Compound & Space group & Functional & Result \\
\hline
orthorhombic CeScS$_3$ & Cmcm, no. 63 & r²SCAN & mean Ce Bader volume 19.5 Å3; mean Sc Bader volume 10.1 Å3; mean S Bader volume 26.6 Å3 \\
monoclinic C$_{14}$H$_{18}$O$_8$ & P2$_1$, no. 4 & r2SCAN+rVV10 & heat of formation -0.45 eV/atom \\
cubic CaV$_2$Al$_{20}$ & Fd$\bar{3}$m, no. 227 & r²SCAN & minimum vanadium–aluminum bond distance d$_{min}$ 2.56 Å; d$_{NN}$(Al–Al) 2.68 Å; minimum calcium–aluminum bond distance d$_{min}$ 3.12 Å \\
monoclinic C$_{12}$H$_8$B$_2$Br$_2$O$_2$ & P2$_1$/c, no. 14 & r2SCAN+rVV10 & mean C Bader volume 11.3 Å3; mean H Bader volume 5.2 Å3; mean B Bader volume 2.5 Å3; mean O Bader volume 18.2 Å3; mean Br Bader volume 33.3 Å3 \\
Li4AlCrO6 & C2 & HSE & calculated lowest direct bandgap 2.06 eV \\
rhombohedral LaPdCuGa & R3m, no. 160 & r²SCAN & magnitude of the Pd quadrupole coupling constant 195 MHz; highest ν$_{NQR}$(Pd) 58.6 MHz; V$_{zz}$(Cu) 6.73 ×10²¹ V/m²; EFG asymmetry (Cu) 0.00; magnitude of the Cu quadrupole coupling constant 35.8 MHz; highest ν$_{NQR}$(Cu) 17.9 MHz \\
monoclinic Ca$_2$SnBi$_6$ & C2/m, no. 12 & r2SCAN+rVV10 & shear elastic modulus 16.5 GPa; Young's modulus 43.0 GPa; transverse contraction ratio 0.31; theoretical density 8.68 g/cm^3; bulk modulus (K) 35.9 GPa; universal anisotropy index A^U 1.5 \\
rhombohedral LaSc$_3$Al$_8$ & R3m, no. 160 & r²SCAN & calculated bandgap 0.00 eV \\
orthorhombic Mg$_2$Fe$_3$Ge$_4$ & Fmmm, no. 69 & r²SCAN & mean net atomic charge of Mg from Bader analysis 1.61 e; mean net atomic charge of Fe from Bader analysis -0.29 e; mean net atomic charge of Ge from Bader analysis -0.59 e \\
cubic SnP$_2$ & Pa$\bar{3}$, no. 205 & r²SCAN & imaginary part of the interband dielectric function at 3 eV 21; imaginary part of the interband dielectric function at 5 eV 14 \\
tetragonal Sc$_2$NiAu & P4/mmm, no. 123 & r²SCAN & optical absorption per unit volume of a small spherical particle in water between 400 and 700 nm 22 μm²/μm³; optical absorption per unit volume of a small spherical particle in water between 700 and 1350 nm 11 μm²/μm³ \\
tetragonal Rh$_6$PdPt & P4/mmm, no. 123 & r²SCAN & heat of formation 0.04 eV/atom \\
ZnFe2(SO4)4·14H2O & P-1 & r2SCAN+U+rVV10 & separation of the two highest valence bands in the VBM spin channel 0.01 eV \\
rhombohedral Sc$_4$AgGa$_2$Al & R$\bar{3}$m, no. 166 & r²SCAN & elastic constant C$_{11}$ 161 GPa; elastic constant C$_{12}$ 55.3 GPa; elastic constant C$_{13}$ 39.0 GPa; elastic constant C$_{33}$ 177 GPa; elastic constant C$_{44}$ 32.1 GPa; elastic constant C$_{14}$ -29.1 GPa \\
rhombohedral Mg$_2$TaWO$_6$ & R3, no. 146 & r2SCAN+U & shear elastic modulus 88.4 GPa; Young's modulus 229 GPa; transverse contraction ratio 0.29; theoretical density 7.60 g/cm^3; bulk modulus (K) 185 GPa; universal anisotropy index A^U 0.42 \\
VCu2 & P6/mmm & r²SCAN & heat of formation 0.05 eV/atom \\
orthorhombic Rb$_2$MnSe$_3$ & Cmcm, no. 63 & r2SCAN+rVV10 & V$_{zz}$(Rb) 3.86 ×10²¹ V/m²; EFG asymmetry (Rb) 0.45; magnitude of the Rb quadrupole coupling constant 12.5 MHz; highest ν$_{NQR}$(Rb) 6.44 MHz; V$_{zz}$(Mn) -1.60 ×10²¹ V/m²; EFG asymmetry (Mn) 0.17 \\
triclinic Mg$_7$Ga$_2$Al$_2$ & P$\bar{1}$, no. 2 & r²SCAN & imaginary part of the interband dielectric function at 3 eV 9.0; imaginary part of the interband dielectric function at 5 eV 1.6 \\
tetragonal NbNiCuZn & P4mm, no. 99 & r²SCAN & mean net atomic charge of Nb from Bader analysis 0.78 e; mean net atomic charge of Ni from Bader analysis -0.53 e; mean net atomic charge of Cu from Bader analysis -0.41 e; mean net atomic charge of Zn from Bader analysis 0.16 e \\
LaPtSb & P63/mmc & r2SCAN+rVV10 & ⟨ε$_2$^inter⟩ (800–2500 nm) 16 \\
orthorhombic ScAg$_2$Sn & Pmmn, no. 59 & r²SCAN & 450 nm reflectance 47 %; 550 nm reflectance 55 %; 633 nm reflectance 58 %; 650 nm reflectance 58 % \\
trigonal CdBiSb & P3m1, no. 156 & r2SCAN+rVV10 & antimony 5s occupation number per atom 1.8; occupied Sb 5s band centre relative to E$_F$ -9.25 eV; antimony 5p occupation number per atom 3.6; occupied Sb 5p band centre relative to E$_F$ -2.87 eV \\
cubic BiPdS & P2$_1$3, no. 198 & HSE & calculated band gap with SOC 0.00 eV \\
trigonal Ni$_2$Cu & P$\bar{3}$m1, no. 164 & r²SCAN & 450 nm reflectance 61 %; 550 nm reflectance 67 %; 633 nm reflectance 69 %; 650 nm reflectance 69 % \\
NaGaCl3 & P21/c & r2SCAN+rVV10 & mean Na Bader volume 9.5 Å3; mean Ga Bader volume 15.4 Å3; mean Cl Bader volume 34.9 Å3 \\
orthorhombic LiSi$_2$BO$_6$ & Ibam, no. 72 & r²SCAN & effective electron mass in the b direction 0.54 m₀; m$_e$* along c 0.57 m₀; electron m* (∥ a) 0.62 m₀ \\
tetragonal Cs$_3$In$_5$Ga$_4$ & I$\bar{4}$m2, no. 119 & r²SCAN & mean net atomic charge of Cs from Bader analysis 0.69 e; mean net atomic charge of In from Bader analysis -0.13 e; mean net atomic charge of Ga from Bader analysis -0.35 e \\
Rb3Li2UBr9 & P-3m1, No. 164 & r2SCAN+U & net magnetization 0.046 T \\
Mg3Au2Al & Ibam & r²SCAN & heat of formation -0.44 eV/atom \\
orthorhombic LuSeBr & Pmmn, no. 59 & r2SCAN+rVV10 & density of states effective mass of holes 1.6 m₀; N$_v$ at 300 K 4.9e+19 cm^-3; splitting of the top two valence bands 0.11 eV \\
orthorhombic LaCuZn$_2$ & Cmcm, no. 63 & r²SCAN & elastic constant C$_{11}$ 119 GPa; elastic constant C$_{12}$ 60.4 GPa; elastic constant C$_{13}$ 67.8 GPa; elastic constant C$_{22}$ 105 GPa; elastic constant C$_{23}$ 46.0 GPa; elastic constant C$_{33}$ 99.6 GPa \\
tetragonal CeRhAsO & P4/nmm, no. 129 & r²SCAN & magnetic moment 0.00 Bohr magnetons per atom \\